{"formula": "Ba2BiInSeS4", "sg": "Cmc21", "xc": "HSE", "calculated band gap [eV]": 2.40}
{"formula": "ordered In0.5Al0.5Cl2(0 0 1) surface", "sg": "No. 19", "xc": "r²SCAN", "surface energy σ [J/m²]": 0.08}
{"formula": "GaNaSi2O6", "sg": "No. 61", "xc": "r²SCAN", "net magnetization [μB/atom]": 0.00}
{"formula": "Ga2Li5SbSe8", "sg": "No. 111", "xc": "r2SCAN+rVV10", "formation energy [eV atom⁻¹]": -0.93}